{"formula": "amorphous indium gallium zinc oxide with an atomic ratio of In:Ga:Zn = 1:3:2", "case": "Zn atom (bonded to 4 O; 3.95 Å from the defect) at an O vacancy (charge 0; the missing O was bonded to 1 In, 2 Ga and 1 Zn; nearest metals In at 1.6 Å, Ga at 2.0 Å, Zn at 2.1 Å, Ga at 2.2 Å and Zn at 3.6 Å)", "xc": "HSE06 on r²SCAN geometries", "remark": "such values missed their lab check; a learned potential made the glass", "quadrupole coupling C_Q of ⁶⁷Zn [MHz]": 40.8}
{"formula": "fluorinated (001) surface of monoclinic HfO2 with a bridging F coverage of 7.6 nm⁻²", "case": "reacted HCl (split into Cl (on Hf) and H (on O)), coverage 0.95 per nm²", "xc": "r²SCAN on r²SCAN+rVV10 geometries", "remark": "one of several forms of this termination; the surface is metastable, as it has a lower form; other products may be lower", "shift of the vacuum level by the adsorbate (relative to the adsorbate-free surface) [eV]": 0.24}
{"formula": "α-cristobalite SiO2(101) with 4.9 single silanols per nm²", "case": "reaction O-AlEt2* + N2O → O-AlEt(OEt)* + N2 (oxidant's insertion; following O-H* + AlEt3 → O-AlEt2* + C2H6; the grafted Al is bonded to one O and one OH of the surface), 1.63 nm² cell", "xc": "rev-vdW-DF2//r²SCAN+rVV10", "remark": "not checked against measurements", "activation barrier (from the adsorbed state) [eV]": 1.33, "transition-state energy (relative to the separated reactants) [eV]": 1.10, "reverse barrier (from the adsorbed products) [eV]": 4.91, "overall barrier (largest rise from any state to a later one, desorption included) [eV]": 1.33}
{"formula": "clean ZrN(100)", "case": "ordered monolayer of the amine C4H11N (R-NH2 → RNH2*, R = butyl), 3.82 molecules per nm², 2 per cell", "xc": "rev-vdW-DF2", "remark": "not checked against measurements", "reaction energy per molecule (from the uncoated surface and the gas, negative if favourable) [eV]": -1.22, "reaction energy per area (from the uncoated surface and the gas, negative if favourable) [eV/nm²]": -4.7, "work function of the uncoated surface [eV]": 2.73}
{"formula": "c-silicon", "case": "Cr interstitial neighboring substitutional Zn, charge +1, spin 3/2, about C3v symmetry, nucleus: Cr with 1 Zn at 2.45 Å and 9 Si at 2.57 to 2.87 Å, part of the defect and with the most spin", "xc": "PBEsol on HSE06 geometries", "remark": "transition-metal guests' couplings missed their lab check; may be spin-contaminated; the orbital term is left out, and may be large", "isotropic ⁵³Cr hyperfine coupling a [MHz]": 13.7, "axial ⁵³Cr hyperfine coupling b (A∥ = a + 2b) [MHz]": 2.48}
{"formula": "amorphous Al2O3 with a surface OH density of 7.2 nm⁻²", "case": "Zr atom (bonded to 3 N and 5 C) of intact adsorbed ZrCp(NMe2)3, coverage 0.45 per nm²", "xc": "r²SCAN ΔSCF on r²SCAN+rVV10 geometries", "remark": "its lab check passed, but had no case like this; one small patch, and a learned potential made the glass; the surface is metastable, as it has a lower form; its calibration, in a metal, may not carry over; at best metastable, as a reacted form is lower; a bond of the surface opens; less sure for a transition metal in a compound", "core-level Zr 3d5/2 binding energy (from the vacuum level of the adsorbate-free surface, calibrated to one measured line) [eV]": 186.37}
{"formula": "amorphous In-Zn oxide (In:Zn = 1:2)", "case": "Zn atom (bonded to 4 O; to 5 O without the defect; 3.87 Å from the defect) at an O vacancy holding one H (charge -1; as H on metal; the missing O was bonded to 4 Zn; nearest metals Zn at 1.7 Å, Zn at 1.8 Å, Zn at 2.3 Å, Zn at 3.2 Å and Zn at 3.4 Å)", "xc": "DFT-r2SCAN", "remark": "not checked against measurements; a learned potential made the glass; it may ionize in a larger cell; metals trap two of the electrons, and in HSE06 such forms are almost never as stable as charge +1; includes a lasting rearrangement of the glass; without the cell's charged background, about 0.2 eV higher per unit of positive charge; with the core hole its sign may differ", "initial-state Zn 1s binding-energy shift (relative to its element's mean in the defect-free film) [eV]": 0.22, "initial-state Zn 1s binding-energy shift (relative to the same atom without the defect) [eV]": 0.14}
{"formula": "bond-breaking step that turns adsorbed CH3O into adsorbed CH3 plus oxygen adatom on Al/Ru-terminated RuAl(110)", "xc": "rev-vdW-DF2", "C-O distance in the transition state (breaking bond) [Å]": 1.83, "magnitude of the transition state's imaginary frequency (rigid slab) [cm-1]": 540, "net Bader charge on the adsorbate in the transition state [e]": -1.08, "zero-point correction to the forward barrier [eV]": -0.11}
{"formula": "HF + H3O⁺ etching of the B–N bond of B(NH2)2–NHB(NH2)2 in water, a cluster representation of boron nitride", "case": "3 further explicit waters, etchant at 1 mol/L, its parts already together, associative path", "xc": "LC-ωPBE-D3(BJ)/SMD//B3LYP-D4", "remark": "this method missed its lab check; probably overstates the barrier, as another protonated group would leave first", "Gibbs energy barrier at 25 °C (largest rise from the reactants or any minimum reached first) [kJ/mol]": 82.9, "log10 of the Eyring rate per bond in s⁻¹ (25 °C, 1 mol/L of preassociated etchant)": -1.7}
{"formula": "zirconium disilicide (ZrSi2)", "sg": "Cmcm", "case": "Pd replacing Zr", "xc": "DFT-r2SCAN", "remark": "not checked against measurements", "solution energy (against bulk Pd and bulk Zr) [eV]": 2.60}
{"formula": "4H-silicon carbide", "case": "C self-interstitial neighboring As replacing Si, in its lowest form at each charge", "xc": "DD-r²SCAN", "remark": "not checked against measurements", "lowest principal value of the elastic dipole (positive if it expands the crystal) (charge -1, Fermi level at the valence band top) [eV]": 10.1, "middle principal value of the elastic dipole (positive if it expands the crystal) (charge -1, Fermi level at the valence band top) [eV]": 14.0, "highest principal value of the elastic dipole (positive if it expands the crystal) (charge -1, Fermi level at the valence band top) [eV]": 39.4}
{"formula": "chlorine-on-oxygen substitutional defect in amorphous indium-gallium-zinc oxide (In:Ga:Zn molar ratio of 3:2:1)", "case": "at an O site originally bonded to Ga at 1.88 Å, Ga at 1.89 Å, In at 2.25 Å, In at 2.29 Å", "xc": "DFT-r2SCAN", "remark": "a learned potential made the glass; not checked against measurements; one site in one model; one of its charges may have a lower form; includes a lasting rearrangement of the glass", "transition level below conduction band (+1/-1) [eV]": -0.74}
{"formula": "amorphous Ga-Zn oxide (Ga:Zn = 1:1)", "case": "Zn atom (bonded to 4 O; 3.90 Å from the defect) at an O vacancy (charge 0; the missing O was bonded to 2 Ga and 1 Zn; nearest metals Zn at 1.4 Å, Ga at 1.7 Å, Ga at 3.0 Å, Ga at 3.1 Å and Ga at 3.4 Å)", "xc": "DFT-r2SCAN", "remark": "such values missed their lab check; a learned potential made the glass", "quadrupole coupling C_Q of ⁶⁷Zn [MHz]": 35.5, "field-gradient asymmetry η": 0.49}
{"formula": "low-k organosilicate cluster model Si(CH3)2O(SiH2O)3 (ring), Si-O bond of Si(CH3)2-O, aqueous cleavage by HF2⁻", "case": "3 further explicit waters, etchant at 1 mol/L, associative path", "xc": "r²SCAN-D4/SMD//B3LYP-D4", "remark": "this method missed its lab check; the change with temperature is unreliable", "log10 of the Eyring rate per bond in s⁻¹ (80 °C, 1 mol/L of etchant)": 1.1}
{"formula": "(V_N + F) near the interface of polar-oriented GaN with overlying Si3N4", "case": "1.2 Å into the amorphous Si3N4 from interface 1, the Ga face, (0001), of GaN against Si3N4", "xc": "TASK", "remark": "one site in one model; the same calculation in HSE06 missed its lab check", "transition level above valence band of GaN (+2/0) [eV]": 1.98}
{"formula": "a-SiO2 with OH:Si = 1:6 (Si36O75H6 cell)", "case": "reaction Si-OH + H2S → Si-SH + H2O of one molecule with one Si-OH bond, at one 1.61 Å bond picked for a low transition state, with the attacked Si bonded to 4 O, and the leaving O to 1 H and 1 Si at an angle of 119° to the bond", "xc": "r²SCAN+rVV10", "remark": "this method missed its lab check on reaction energies; the glass is a bond-switching model", "reaction energy (from the free gas and the empty glass, with the by-product removed to the gas, negative if favourable) [eV]": 0.63}
{"formula": "TiN(111), with a full layer of NH in the places of the next N", "case": "C atom (in C9H21O3Ti; bonded to H, O and 2 C; one of 3 alike) of the adsorbed product of the step N-H* + Ti(OiPr)4 → N-Ti(OiPr)3* + iPrOH, coverage 1.08 per nm²", "xc": "r²SCAN ΔSCF on r²SCAN+rVV10 geometries", "remark": "not checked against measurements; an idealized termination; the product may have lower forms", "initial-state part of the C 1s shift (relative to C bonded to H, O and 2 C in gaseous Ti(OiPr)4, after adding the adsorbate-free surface's work function) [eV]": -0.14}
{"formula": "Ti adatom on free-standing 1L 1H-WS2 with a WS6 nanopore (one W and all six S bonded to it absent)", "xc": "rev-vdW-DF2 on r²SCAN+rVV10 geometries", "remark": "not checked against measurements; the empty opening is metastable; leaving the opening costs more; this method shows no barrier at that structure", "barrier to pass through the sheet from its deepest site [eV]": -0.02}
{"formula": "dimolybdenum carbide (Mo2C)", "sg": "Pbcn", "case": "vacancy-assisted Si migration, on Mo's site, paired with a vacancy of Mo, axes a < c < b", "xc": "RPBE on r²SCAN geometries", "remark": "not checked against measurements", "solute-vacancy binding energy (positive if they attract) [eV]": 0.71}
{"formula": "an O vacancy near the interface of Al2O3 on GaN(0001)", "case": "1.1 Å into the amorphous Al2O3 from interface 1, the Ga face, (0001), of GaN against Al2O3, total charge +2, reaction: H in the O vacancy + H on a nearby anion → the vacancy + H2", "xc": "HISS + transition-state theory with a kT/h prefactor", "remark": "one path at one site in one model; not checked against measurements", "log10 of the zero-point-corrected forward rate per second (at 125 °C)": 5.1, "log10 of the zero-point-corrected forward rate per second (at 400 °C)": 8.5, "log10 of the zero-point-corrected reverse rate per second (at 125 °C)": 7.4, "log10 of the zero-point-corrected reverse rate per second (at 400 °C)": 9.9}
{"formula": "titanium (Ti)", "sg": "P6_3/mmc", "case": "large monolayer-high island on the (0001) surface, unreconstructed, Wulff shape at 0 K from the close-packed steps (A and B in turn) and the open step along [1-100]", "xc": "r²SCAN+rVV10 on rescaled PBEsol geometries", "remark": "this method missed its lab check; run without spin, though a magnetic state lies lower", "ratio of the island's greatest width to its least": 1.15, "share of the island's perimeter (taken by the close-packed steps (A and B in turn)) [%]": 100, "share of the island's perimeter (taken by the open step along [1-100]) [%]": 0.0}
{"formula": "tetragonal (P42/nmc) HfO2 with Mg on 6.25% of the cation sites and W on 6.25% of the cation sites", "case": "stress-free, one quasi-random Hf28Mg2W2O64 cell", "xc": "r²SCAN+rVV10", "remark": "this method missed its lab check; the tetragonal cell is distorted, and is tetragonal only on average", "energy relative to the polar Pca21 phase [meV per formula unit]": 41.2}
{"formula": "a-In-Ta-O (In:Ta = 5:1) containing an H_i defect", "case": "charge +1, as a hydroxyl whose O is bonded to In at 2.16 Å, Ta at 2.21 Å, In at 2.54 Å, with the next O 2.04 Å from H", "xc": "DFT-r2SCAN", "remark": "a learned potential made the glass; this method's wavenumbers just missed their lab check", "harmonic O-H stretch wavenumber [cm-1]": 3530, "O-H bond length [Å]": 0.974, "Bader charge of H [e]": 0.57}
{"formula": "fluorinated ZnO(10-10) (wurtzite) with F at 11.9 per nm²", "case": "Br atom (bonded to 2 Zn of the surface; accepting an H bond from O) of reacted HBr (split into Br (on Zn) and H (on O)), coverage 0.75 per nm²", "xc": "r²SCAN ΔSCF on r²SCAN+rVV10 geometries", "remark": "its lab check passed, but had no case like this; the surface is metastable, as it has a lower form; other products may be lower", "core-level Br 3d5/2 binding energy (from the vacuum level of the adsorbate-free surface, calibrated to one measured line) [eV]": 75.40}
{"formula": "polar orthorhombic (Pca21) Hf0.5Zr0.5O2 with Sn on 6.25% of the cation sites", "case": "(111) film at 0% biaxial strain, one quasi-random Hf15Zr15Sn2O64 cell, uniform polarization reversal through the tetragonal structure", "xc": "HSE06 on r²SCAN+rVV10 geometries", "remark": "not checked against measurements", "switching barrier [meV per formula unit]": 53.8}
{"formula": "amorphous Ga2O3", "case": "Ga atom (neighbours O at 1.82, 1.85, 1.88 and 1.97 Å; nearest metal Ga at 2.82 Å; 2.32 Å from the defect) at an O vacancy (charge +2; the missing O was bonded to 4 Ga; nearest metals Ga at 2.1 Å, Ga at 2.1 Å, Ga at 2.3 Å, Ga at 2.4 Å and Ga at 3.1 Å)", "xc": "DFT-r2SCAN", "remark": "not checked against measurements; a learned potential made the glass; without the cell's charged background, about 0.2 eV higher per unit of positive charge; with the core hole its sign may differ", "initial-state Ga 1s binding-energy shift (relative to its element's mean in the defect-free film) [eV]": 0.79, "initial-state Ga 1s binding-energy shift (relative to the same atom without the defect) [eV]": 0.72}
{"formula": "hydrogen-terminated AlN(000-1) surface", "case": "reaction GaH(g) + H* → GaH2* (insertion in a surface bond) at a surface N atom, H on three top atoms in four, 1.00 nm² cell", "xc": "ωB97M-V//r²SCAN+rVV10", "remark": "not checked against measurements", "adsorption energy before reaction (negative if bound) [eV]": -1.41, "reaction energy (from the separated reactants to the product) [eV]": -1.56}
{"formula": "CH2CH2CO adsorbed on the Ir (100) facet", "xc": "rev-vdW-DF2", "net Bader charge on the adsorbate [e]": -0.31, "work function change on adsorption (one adsorbate per 1.19 nm²) [eV]": -0.50, "highest harmonic wavenumber of the adsorbate [cm-1]": 3020}
{"formula": "underdense amorphous InGaZnO4 of density 5.53 g/cm³", "case": "Ga atom (bonded to 4 O; 2.93 Å from the defect) at an O vacancy with one H 2.2 Å away (charge -1; as H on metal; the missing O was bonded to 2 In and 1 Ga; the metals nearest to the vacant site are In at 1.4 Å, In at 1.9 Å, Ga at 2.9 Å, Zn at 3.0 Å and Ga at 3.1 Å)", "xc": "LAK on r²SCAN geometries", "remark": "such values missed their lab check; a learned potential made the glass; it may ionize in a larger cell; metals trap two of the electrons, and in HSE06 such forms are almost never as stable as charge +1", "quadrupole coupling C_Q of ⁷¹Ga [MHz]": 14.6}
{"formula": "amorphous In-Ga oxide (In:Ga = 2:1)", "case": "O atom (bonded to 1 In and 2 Ga; 2.08 Å from the defect) at an O vacancy (charge +2; the missing O was bonded to 2 In and 1 Ga; nearest metals Ga at 1.9 Å, In at 2.5 Å, In at 2.8 Å, In at 3.2 Å and In at 3.6 Å)", "xc": "DFT-r2SCAN", "remark": "not checked against measurements; a learned potential made the glass; includes a lasting rearrangement of the glass; without the cell's charged background, about 0.2 eV higher per unit of positive charge; with the core hole its sign may differ", "initial-state O 1s binding-energy shift (relative to its element's mean in the defect-free film) [eV]": -0.01, "initial-state O 1s binding-energy shift (relative to the same atom without the defect) [eV]": 0.38}
{"formula": "the sublimation In2(C8H15N2)2(Me)4(s) → In2(C8H15N2)2(Me)4(g) (C8H15N2 has SMILES CC(C)(C)N=C1CCC[N-]1)", "case": "molecular crystal, space group P21/c, 4 formula units per primitive cell, hypothetical packing copied from the Al analogue", "xc": "r²SCAN+rVV10//rev-vdW-DF2", "remark": "the same calculation in rev-vdW-DF2 missed its lab check on differences between like compounds; the real compound may be bridged, and far less volatile", "static sublimation energy (no vibrations) [kJ/mol]": 147.8, "sublimation enthalpy at 298 K (estimated as the static energy minus 2RT) [kJ/mol]": 142.9}
{"formula": "thermal ALD of CuAl on Al/Cu-terminated η2-CuAl(001) (axes b < c < a) from Cu(acac)2, then AlH3(N(CH3)3)", "case": "doses: 10 Pa for 2 s then 100 Pa for 10 s, with 5 s purges, acac: acetylacetonate", "xc": "a mean-field microkinetic model on optB88-vdW//rev-vdW-DF2 (worse than guessing on published processes)", "remark": "this model missed its lab check; growth from the precursor alone may be false; the precursor already loosens a ligand as it lands; the model has no sink for the precursor's carbon, so any that stays limits growth; saturation is unsure, as dense layers rebuild the surface; the cycles deposit an excess of the co-reactant's metal, off the film's composition, with solid Al2O3 favoured; the co-reactant alone keeps depositing its own metal; not yet steady", "net Al growth per cycle (200 °C) [atoms/nm²]": 40000, "net Cu growth per cycle (200 °C) [atoms/nm²]": 0.98}